{"formula": "rhombohedral BiHNbTe", "sg": "R3m", "xc": "DFT-PBE", "density [g/cm³]": 8.11, "energy above competing phases [meV/atom]": 41, "cohesive energy [eV/atom]": 3.77, "states at Fermi level [per eV per atom]": 0.87}
{"formula": "hexagonal AgNa3Sn", "sg": "P-6m2", "xc": "r2SCAN+rVV10", "density [g/cm³]": 3.41, "cohesive energy [eV/atom]": 2.07, "states at Fermi level [per eV per atom]": 0.348}
{"formula": "tetragonal CuTi3", "sg": "P4/mmm", "xc": "DFT (r2SCAN)", "density [g/cm³]": 5.37, "energy above competing phases [meV/atom]": 102, "cohesive energy [eV/atom]": 4.47, "states at Fermi level [per eV per atom]": 0.60}
{"formula": "LiCdBS3", "sg": "Cc", "xc": "r2SCAN+rVV10", "density [g/cm³]": 3.17, "energy above competing phases [meV/atom]": 52, "cohesive energy [eV/atom]": 3.91}
{"formula": "YRh3Zn2", "sg": "Cmmm", "xc": "DFT (r2SCAN)", "density [g/cm³]": 8.91, "energy above competing phases [meV/atom]": 89, "cohesive energy [eV/atom]": 4.42, "states at Fermi level [per eV per atom]": 1.04}
{"formula": "AlPO4", "sg": "P-43n", "xc": "r2SCAN+rVV10", "density [g/cm³]": 1.78, "energy above competing phases [meV/atom]": 42, "cohesive energy [eV/atom]": 5.96, "experiment": "AlPO4 (berlinite, P3121): density = 2.64 g/cm³"}
{"formula": "NaOsAlH6", "sg": "F-43m", "xc": "r2SCAN+rVV10", "density [g/cm³]": 5.06, "energy above competing phases [meV/atom]": 271, "cohesive energy [eV/atom]": 3.03}
{"formula": "cubic ordered Mg0.75Hg0.25", "sg": "Pm-3m", "xc": "DFT (r2SCAN)", "density [g/cm³]": 5.47, "cohesive energy [eV/atom]": 1.54, "states at Fermi level [per eV per atom]": 0.348}
{"formula": "monoclinic FeLi4Ni4O9", "sg": "C2/m", "xc": "r2SCAN+U", "density [g/cm³]": 5.02, "energy above competing phases [meV/atom]": 34, "states at Fermi level [per eV per atom]": 0.10}
{"formula": "rhombohedral O2SrTl2", "sg": "R-3m", "xc": "DFT (r2SCAN)", "density [g/cm³]": 8.25, "energy above competing phases [meV/atom]": -17, "cohesive energy [eV/atom]": 3.95}
{"formula": "tetragonal Ga2LaMg2", "sg": "I4/mmm", "xc": "DFT (r2SCAN)", "density [g/cm³]": 4.74, "energy above competing phases [meV/atom]": -20, "cohesive energy [eV/atom]": 3.13, "states at Fermi level [per eV per atom]": 0.33}
{"formula": "orthorhombic SbSrTl", "sg": "Pnma", "xc": "r2SCAN+rVV10", "density [g/cm³]": 6.98, "cohesive energy [eV/atom]": 3.11, "states at Fermi level [per eV per atom]": 0.021}
{"formula": "ThRhBi", "sg": "P63mc", "xc": "r2SCAN+rVV10", "density [g/cm³]": 12.13, "energy above competing phases [meV/atom]": 124, "cohesive energy [eV/atom]": 5.74}
{"formula": "tetragonal NiSiY", "sg": "I41md", "xc": "DFT (r2SCAN)", "density [g/cm³]": 5.39, "energy above competing phases [meV/atom]": -24, "cohesive energy [eV/atom]": 5.32, "states at Fermi level [per eV per atom]": 0.62}
{"formula": "triclinic O7PVZr", "sg": "P-1", "xc": "DFT (r2SCAN)", "density [g/cm³]": 2.70, "energy above competing phases [meV/atom]": 1, "cohesive energy [eV/atom]": 6.24}
{"formula": "PaS", "sg": "Fm-3m", "xc": "DFT-PBEsol", "density [g/cm³]": 10.83, "states at Fermi level [per eV per atom]": 1.97}